Calculated properties

a-Al2O3-coated a-InGaZnO4, Ga atom (bonded to 4 O at 1.89 to 2.01 Å and 1 S at 2.24 Å; bonded to the added S; 0.7 Å into the amorphous InGaZnO4 from the interface) at an O vacancy with added S (charge 0; 2.6 Å into the amorphous InGaZnO4 from the interface) in a stack; hybrid DFT (HSE06) (remark: one small model of the interface); q_Ga (IAO, ground state) 0.96 e
fully strained Al0.25Ga0.75N on (0001) GaN, Ga atom (bonded to 4 N at 1.91 to 1.95 Å; 3.8 Å from the defect's centre; 1.0 Å into the GaN from the interface at the Ga face (0001) of GaN) at interstitial H (charge -1; 2.3 Å into the Al0.25Ga0.75N from the interface at the Ga face (0001) of GaN) in a stack; hybrid DFT (HSE06) (remark: one small model of the interface; the alloy is an ordered stand-in); q_Ga (IAO, ground state) 0.85 e